First-principles data

When the Al-Ti pair (Al_Hf–Ti_Hf) in hafnium(IV) oxide (HfO2) [#29] (charge 0, spin 1/2, about C1 symmetry, nucleus: O with 1 Ti at 1.84 Å and 2 Hf at 2.23 to 2.37 Å, 2.76 Å from the atom with the most spin) is calculated with r2SCAN on HSE06 geometries (remark: a lower, rearranged state exists; the electron may be partly the host's own), the quadrupole coupling eQVzz/h of ¹⁷O is 1.85 MHz and the net spin on the atom (in its Voronoi cell) is 0.040 electrons.
When an O atom (bonded to 1 In and 2 Ga at 1.85 to 2.13 Å) (the highest in coupling of 3 such) in a-In-Ga-O (cation ratio In:Ga = 1:2) (no defects, quench #8) is calculated with HSE06 on r2SCAN geometries (remark: such values missed their lab check; a learned potential made the glass), the quadrupole coupling C_Q of ¹⁷O is 6.21 MHz.
We ran PBEsol ΔSCF on r2SCAN+rVV10 geometries on a Cl atom (bonded to Mo, and to Zr of the surface; Cl-Mo 2.70 Å, Cl-surface Zr 2.56 Å) of intact adsorbed MoOCl4 on pristine (-111) facet of m-ZrO2 (0.75 nm⁻² coverage) (remark: its lab check passed, but had no case like this; partly dissociated, with a bond stretched by over 18%) and found that its core-level Cl 2p3/2 binding energy (from the vacuum level of the adsorbate-free surface, calibrated to one measured line) is 203.29 eV.
When the etch step (*O)3Si(CH3) + HF(g) + H2O(g) → (*O)3SiF + CH4(g) + H2O(g) (HF replacing CH3, with H2O as the proton's relay) on α-cristobalite SiO2 (101) slab, Si-CH3 coverage 4.9 nm⁻² (lateral cell size: 1.63 nm²) is calculated with HSE06-D3(BJ)//r2SCAN+rVV10 with a ωB97M-V cluster correction (remark: r2SCAN+rVV10 missed its lab check on barriers), the activation barrier (from the adsorbed state) is 2.17 eV, the transition-state energy (relative to the separated reactants) is 1.36 eV and the reverse barrier (from the adsorbed products) is 3.33 eV.